With HSE06 on r²SCAN geometries, we obtain for a Zn atom (bonded to 5 O; 2.87 Å from the defect) at an O vacancy holding one H (charge +1; as H on metal; the missing O was bonded to 4 In; nearest metals In at 1.9 Å, In at 2.2 Å, In at 2.5 Å, Zn at 2.9 Å and In at 2.9 Å) in amorphous In-Zn oxide (In:Zn = 1:2) (remark: such values missed their lab check; a learned potential made the glass) a C_Q(⁶⁷Zn) of 13.0 MHz.
Calculations on a nearest-neighbor N<sub>O</sub>–Si<sub>Ga</sub> pair in indium gallium zinc oxide InGaZnO<sub>4</sub> in P2/m (Ga and Zn ordered in rows, charge 0, C1 symmetry, local vibrational mode: the 2nd highest of 4, mainly a stretch of O-Si) with RPBE at r²SCAN's lattice (remark: its lab check passed, but had no case like this) yield a harm. freq. of 821 cm^-1.
With HSE06, we obtain for V_Si near the fully strained Si<sub>0.75</sub>Ge<sub>0.25</sub>/Si(001) heterointerface (2.1 Å into the Si0.75Ge0.25 from interface 1, at a site bonded to 4 Si) (remark: one site in one model; a nearby site is lower; a lower state of another sort isn't counted; this method missed its lab check) a vertical trap level above E<sub>V</sub> of Si<sub>0.75</sub>Ge<sub>0.25</sub>, charge state 0 → -1 of 0.73 eV, an energy gained by relaxing the defect in charge state -1 from the geometry of charge state 0 of 0.19 eV, a vertical trap level above E<sub>V</sub> of Si<sub>0.75</sub>Ge<sub>0.25</sub>, charge state -1 → 0 of 0.38 eV, an energy gained by relaxing the defect in charge state 0 from the geometry of charge state -1 of 0.17 eV and a mass-weighted displacement ΔQ between charge states 0 and -1 of 2.8 amu^½ Å.
With r²SCAN+rVV10, we obtain for the reaction O-H* + MoO2Br2 → O-MoO2Br* + HBr at a full inhibitor layer of aniline (bound by aniline + OH* → C6H6N* + H2O; 4.5 per nm²) on amorphous Al<sub>2</sub>O<sub>3</sub> with 7.2 OH/nm² (1.11 nm² cell) (remark: not checked against measurements; one patch of a glass that a learned potential made; the slab has a lower form) a ΔE<sub>r</sub> for non-interacting reactants going to non-interacting products of 0.62 eV.
With LDA on r²SCAN+rVV10 geometries, we obtain for a vacuum-separated Hf<sub>0.5</sub>Zr<sub>0.5</sub>O<sub>2</sub> (111) slab containing 5 cation planes and constructed from the non-centrosymmetric orthorhombic structure (space group Pca2_1) (polar axis c, Hf and Zr in alternate planes, 1×2 cell, with 3 × (F⁻ added on the positive face and O replaced by F on the negative face) per 91 Å² cell) (remark: not checked against measurements; includes the effect of the field from its faces' net charge) a slab excess energy over the bulk crystal and isolated HF and H<sub>2</sub>O at 0 K, divided by the combined area of both faces of 0.791 J/m2, an energy measured from bulk monoclinic (P21/c) and reservoirs of free HF and H<sub>2</sub>O at 0 K of 267.5 meV per cation and a reaction energy per pair of surface charges added to the bare film, consuming HF and releasing H<sub>2</sub>O (negative = favorable) of -3.018 eV.
Calculations on H solute at the Σ9(221)[1-10] STGB in fcc Ir (one solute atom per 0.89 nm²) with RPBE (remark: only its sign in r2SCAN was checked against measurements) yield a Rice-Wang change in cleavage work per impurity atom (negative when embrittling), impurity at its minimum-energy site on either cleaved surface of -0.78 eV.
Calculations on adsorbed N<sub>2</sub> on the Ni-terminated (100) surface of δ-Ni<sub>2</sub>Si (axis convention b < a < c) with r²SCAN+rVV10//rev-vdW-DF2 (remark: the same calculation in rev-vdW-DF2 missed its lab check on binding energies) yield a harmonic Gibbs free energy of adsorption at 10 Pa and 200 °C of 0.06 eV, a harmonic Gibbs free energy of adsorption at 10 Pa and 300 °C of 0.28 eV and a harmonic Gibbs free energy of adsorption at 10 Pa and 400 °C of 0.49 eV.
Calculations on a Hf atom (bonded to 6 O at 1.99 to 2.61 Å; 3.7 Å from the defect's centre; 0.6 Å into the amorphous HfO2 from the interface) at an O vacancy (charge +1; spin moment 1 μB; 4.1 Å into the amorphous HfO2 from the interface) in a stack of amorphous HfO<sub>2</sub>/amorphous Al<sub>2</sub>O<sub>3</sub> heterostructure with HSE06 ΔSCF (remark: atoms' shifts narrowly missed their lab check; one small model of the interface; the mean of any spin-split line; includes a wider rearrangement of the stack; includes a move of the unpaired electrons, which photoemission may not show; the frozen core made Hf's shifts 21% too large in test molecules) yield a Hf 4f core-level shift (CLS) referenced to the same atom in the defect-free cell of -0.82 eV.
With transition-state theory with Eckart tunneling on r²SCAN-D4//ωB97X-D3(BJ), we obtain for the gas-phase reaction Hf(CH3)2Cp2 + Si(O)(OSiH3)2 → Hf(OSi(OSiH3)2(cyclo[CHCHCHCHCH]))(CH3)2Cp (second reactant: a molecular model of a silanone, which is an Si=O; surface modeled: silica) (remark: not checked against measurements; overstated, as the saddle lies below the reactants) a log10(k<sub>∞</sub>/cm³ molecule⁻¹ s⁻¹) at 100 °C of -15.6, a log10(k<sub>∞</sub>/cm³ molecule⁻¹ s⁻¹) at 200 °C of -15.9, a log10(k<sub>∞</sub>/cm³ molecule⁻¹ s⁻¹) at 300 °C of -16.0 and a log10(k<sub>∞</sub>/cm³ molecule⁻¹ s⁻¹) at 400 °C of -16.0.
Calculations on oxygen vacancy near the a-SiO<sub>2</sub>/a-InGaZnO<sub>4</sub> interface (model 2) (5.5 Å into the amorphous InGaZnO4 from interface 2, at a site bonded to 3 Ga + 1 In, Fermi level at the VBM of amorphous InGaZnO4, against O2 molecules) with r2SCAN (remark: one site in one model; not converged with the cell's size; not checked against measurements) yield a ΔH<sub>f</sub> (q = +1) of 2.16 eV and a ΔH<sub>f</sub> (q = 0) of 4.19 eV.
With collision-limit rate theory on ωB97M-V//ωB97X-D3(BJ), we obtain for the gas-phase protolysis Cu(Me-amd) + CH3OH → Cu(CH3O) + HMe-amd (HMe-amd: N,N'-dimethylacetamidine, Me-amd: N,N'-dimethylacetamidinate) (remark: this method missed its lab check on rates; no saddle was found, and the real rate may be far lower; the pair may be trapped as a complex) an upper bound on log₁₀(k<sub>∞</sub>/k<sub>coll</sub>) at 100 °C of -6.9, an upper bound on log₁₀(k<sub>∞</sub>/k<sub>coll</sub>) at 200 °C of -5.3, an upper bound on log₁₀(k<sub>∞</sub>/k<sub>coll</sub>) at 300 °C of -4.2 and an upper bound on log₁₀(k<sub>∞</sub>/k<sub>coll</sub>) at 400 °C of -3.5.
Calculations on AlMe3 adsorbed on bare Cu(100) (coverage 0.99 per nm², intact) with r²SCAN+rVV10 (remark: this method missed its lab check; counts from the monomer, though the vapour can be largely dimers) yield a binding energy to the surface (negative if bound) of -1.40 eV.